rev-vdW-DF2 run on OH-terminated α-cristobalite SiO2(101) with 4.9 single Si-OH groups per nm², band of the symmetric C-H stretch of CH3 bonded to Si (3 modes per cell) at the reacting site before the step O-SiMe3* + Al2Me6 → O-Al2Me5* + SiMe4 (earlier: SiMe3(NMe2) binds at O-H and loses NMe2 as HNMe2), computational cell 1.6 nm² in area (remark: not checked against measurements) finished: absolute IR intensity A per cell (E-field perpendicular to the surface) = 2.5 km/mol
PBEsol ΔSCF on r²SCAN+rVV10 geometries run on bare Ge(100), with buckled dimers (p(2×2)), surface Ge atom (bonded to 3 Ge, and to Al of the adsorbate; 0.3 Å below the adsorbate-free surface's top heavy atom) beside intact adsorbed AlCl3, coverage 0.78 per nm² (remark: its lab check passed, but had no case like this; a 3p hole stands in for the 3d one) finished: Ge 3d5/2 core-level binding energy (CLBE, from the surface's pre-adsorption vacuum level, aligned to one measured peak) = 33.64 eV, Ge 3d5/2 chemical shift referenced to the substrate's own Ge 3d5/2 line = -0.18 eV
r²SCAN with half a core hole run on amorphous ternary oxide containing indium and zinc in a mole ratio of 1 to 1, O atom (neighbours Zn at 2.03 Å (which has 4 O), In at 2.10 Å (5 O), Zn at 2.10 Å (4 O), In at 2.20 Å (5 O)), quenched sample no. 7, free of defects, convolved with a 1 eV broadening function, energies calibrated on the observed peak of ZnO (remark: such values missed their lab check; a learned potential made the glass) finished: rising-edge energy at 0.25 Mb in the O K-edge absorption spectrum = 531.30 eV, O K-edge XAS centroid (528–548 eV) = 538.67 eV, energy position of peak 1 of 4 in the O K-edge X-ray absorption near-edge structure = 533.8 eV, O K-edge NEXAFS peak energy (2nd peak out of 4) = 535.6 eV, energy of the 3rd of 4 absorption maxima at the oxygen K edge = 539.4 eV, X-ray absorption peak energy Ep (O K edge, 4th of 4 peaks) = 545.0 eV
HSE06 on r²SCAN geometries run on amorphous indium gallium zinc oxide with an atomic ratio of In:Ga:Zn = 1:1:4, Zn atom (bonded to 4 O; 3.92 Å from the defect) at an O vacancy (charge 0; the missing O was bonded to 3 Zn; nearest metals Zn at 1.6 Å, Zn at 1.7 Å, Zn at 2.1 Å, Zn at 3.0 Å and Zn at 3.0 Å) (remark: such values missed their lab check; a learned potential made the glass) finished: ⁶⁷Zn NQCC (C_Q) = -13.5 MHz
RPBE//r²SCAN+rVV10 run on unpassivated θ-TaN(0001) terminated by Ta, etch step SF6(g) → 3 F (each on 1 Ta) + SF3 (near the surface, with no covalent bond to it), where the SF3 is held as a cation (SF6 breaking its S-F bond), periodic surface cell, 0.89 nm² in area (remark: not checked against measurements; its electronic state is in doubt; the surface is metastable, as it has a lower form) finished: reaction barrier with respect to the adsorbed reactant = 0.21 eV, ETS − E_separated reactants = 0.37 eV, reverse barrier = 4.91 eV, overall activation barrier (maximum energy increase from any state to a subsequent one) = 0.37 eV
hybrid DFT (HSE06) run on O vacancy near the nitrided SiO2/4H-SiC interface (polar faces), in amorphous SiO2, 5.4 Å from interface 2 (nitrided SiO2 on C-face 4H-SiC(000-1)), site bonded to 2 Si (remark: one site in one model; the carrier is trapped on other atoms nearby; its rebonding leaves an atom further out short of a bond; this method missed its lab check) finished: trap energy ET − EV for the +1/0 transition, with EV of 4H-SiC = 1.54 eV, energy of the 4H-SiC CBM above the +1/0 transition level = 1.60 eV, defect level (+1/0) above EV of a-SiO2 = 3.86 eV, conduction band minimum of amorphous SiO2 minus the (+1/0) charge transition level = 3.62 eV
DFT (r2SCAN) run on amorphous ternary oxide containing indium and zinc in a mole ratio of 5 to 1, O atom (bonded to 2 In and 2 Zn; 2.91 Å from the defect) at an O vacancy holding two H (charge 0; as two H on metals; the missing O was bonded to 2 In and 1 Zn; nearest metals Zn at 1.9 Å, In at 2.2 Å, In at 2.4 Å, Zn at 3.2 Å and In at 3.4 Å) (remark: such values missed their lab check; a learned potential made the glass; the structure isn't a minimum in HSE06; the sign means little, as η is near 1) finished: ¹⁷O QCC (C_Q) = 3.27 MHz, EFG asymmetry parameter η = 0.91
r²SCAN ΔSCF on r²SCAN+rVV10 geometries run on clean GaN(10-10), surface N atom (bonded to 3 Ga, and to C of the adsorbate; 0.1 Å above the adsorbate-free surface's top heavy atom) beside reacted hexafluoroacetylacetone (enol) (split into C5HF6O2 (on Ga and N) and H (on N)), at a coverage of 1.01/nm² (remark: its lab check passed, but had no case like this; other products may be lower) finished: N 1s core-level binding energy (CLBE, from the surface's pre-adsorption vacuum level, aligned to one measured peak) = 402.76 eV, N 1s chemical shift referenced to the substrate's own N 1s line = 0.97 eV, N 1s core-level shift excluding final-state screening, relative to the same line of the substrate = 0.65 eV, relaxation contribution to the N 1s chemical shift with respect to the substrate peak = 0.32 eV
HSE06 on r²SCAN geometries run on amorphous ternary oxide containing indium and gallium in a mole ratio of 1 to 5, Ga atom (bonded to 4 O; 3.29 Å from the defect) at interstitial H (charge +1; as a hydroxyl; nearest metals Ga at 2.4 Å, Ga at 2.5 Å, Ga at 2.6 Å, Ga at 2.8 Å and Ga at 3.1 Å) (remark: such values missed their lab check; a learned potential made the glass; includes a lasting rearrangement of the glass) finished: ⁷¹Ga QCC (C_Q) = -29.7 MHz
rev-vdW-DF2 run on Ru(acac)3 adsorbed on Al-terminated RuAl(100) precovered with 1.9 CH3CH(CH2)CH3 per nm², 1.61 nm² cell, acac: acetylacetonate finished: closest C(ads)–Al(surf) contact = 2.14 Å, closest O(ads)–Al(surf) contact = 1.84 Å, longest C–C bond in the adsorbed species = 1.52 Å, r_max(Ru–O), adsorbate-internal bonds = 2.38 Å, r_max(C–O), adsorbate-internal bonds = 1.46 Å
r²SCAN+rVV10//rev-vdW-DF2 run on ZrBr4* + AlCl2* → AlBrCl2* + ZrBr3* on the Al-terminated (110) surface of D0₂₃ ZrAl3 (remark: this method puts whole depositions too far uphill) finished: reaction energy at infinite separation of the adsorbed species = 0.44 eV
hybrid DFT (HSE06) run on β-trisilicon tetranitride, substitutional iron on the silicon site (Fe_Si), lowest formation energy configuration for each q (remark: the supercell may bias an open shell's anisotropy; not checked against measurements) finished: linear strain dependence of the formation energy under in-plane biaxial tension on (001), defect charge -1, Fermi level pinned at the valence band edge = -167 meV/%, lowest slope of formation energy vs. tensile strain among defect orientations, uniaxial stress along [100], charge -1, Fermi level at the valence band maximum = -71 meV/%, formation energy change per unit tensile strain under [100] uniaxial stress, highest value over orientations, q = -1, EF at the valence band maximum = -21 meV/%
PBEsol at r²SCAN's lattice run on MgO [Fm-3m], B on Mg's site next to Ti on Mg's site, charge +3, Cs symmetry, local vibrational mode: the highest of 4 (remark: its lab check passed, but had no case like this) finished: wave number within the harmonic approximation = 1150 cm⁻¹
r²SCAN+rVV10//rev-vdW-DF2 run on decomposition of CH3NH* into CH2NH* and H* over the Mo/Si-terminated (110) facet of MoSi2 in its tetragonal phase (remark: the same calculation in rev-vdW-DF2 missed its lab check) finished: intrinsic activation energy of the surface step, from the adsorbed reactant = 0.97 eV
ωB97M-V//ωB97X-D3(BJ) run on reactant complex of the gas-phase ligand exchange Hf(N(CH3)2)4 + AlH(CH3)2 → HfH(N(CH3)2)3 + Al(N(CH3)2)(CH3)2, singlet state (remark: not checked against measurements) finished: enthalpy relative to the separated reactants at 298 K = -122.3 kJ mol⁻¹
RPBE run on Ti at the coincidence interface of Ir(111) with bcc Ta(110), 1 solute per 0.77 nm², 6:5 surface unit cell match, twist angle 19.5°, Ta strain 0.8% and -1.3% (remark: not checked against measurements; an idealized interface, with no sites tried inside the Ta) finished: minimum segregation energy over all sites, relative to a substitutional site in bulk Ir (negative if bound) = 0.10 eV